{"formula": "Ti₃CdN", "sg": "Pm3̄m, #221", "case": "start: r²SCAN", "xc": "G0W0@r2SCAN", "G0W0 quasiparticle lifetime of electrons 2 eV above the Fermi level [fs]": 2.6, "G₀W₀ IMFP for 2 eV electrons [nm]": 0.5, "inelastic lifetime τ of 2 eV holes in the G0W0 approximation [fs]": 4.3, "hot-hole inelastic mean free path λh at 2 eV from one-shot GW [nm]": 1.3, "G₀W₀ IMFP for 5 eV electrons [nm]": 0.4}